Computed values

With GGA-PBEsol, we obtain for Mg2ZnNiF8 (space group P-1) a magnetization M of 0.17 μ_B/atom.
Calculations on a (110) film of Pd₂Cr₃ (about 8 Å thick, with Fe for the outermost Cr) with r²SCAN (remark: doubtful) yield a magnetization M of 0.89 μ_B/atom.
With HSE06, we obtain for a (010) slab of Ni₅Ru (space group Pmmn) (7.5 Å film) a magnetization M of 1.06 μ_B/atom.
Calculations on a (100) slab of Pt₃Co (space group I4/mmm) (7.6 Å film) with HSE06 yield a magnetization M of 0.81 μ_B/atom.
Calculations on a (101̄0) slab of MnAgSe₂ (space group P3̄m1) (9.8 Å film) with r2SCAN+rVV10 yield a magnetization M of 1.00 μ_B/atom.
Calculations on Ni₆Au₅Mn (space group Pmm2) with BEEF-vdW yield a magnetization M of 0.49 μ_B/atom.
With HSE06, we obtain for a (112̄0) slab of InNiRbCl₆ (space group P312) (9.5 Å film) a magnetization M of 0.22 μ_B/atom.
Calculations on a (0001) slab of Al₃Co (space group P6₃/mmc) (3.7 Å film) with GGA-PBEsol yield a magnetization M of 0.15 μ_B/atom.
With r2SCAN+rVV10, we obtain for V₂Sn₂PtSe₁₀ (space group Cm) a magnetization M of 0.16 μ_B/atom.
With r²SCAN, we obtain for a (100) slab of MnTl₂SiSe₄ (space group I4̄2m) (7.9 Å film) (remark: not the ground state) a magnetization M of 0.62 μ_B/atom.
Calculations on GaCuMn (space group P6̄m2) with r²SCAN yield a magnetization M of 1.17 μ_B/atom.
Calculations on Mn2Ru4SbAs (space group P4/mmm) with LDA yield a magnetization M of 0.98 μ_B/atom.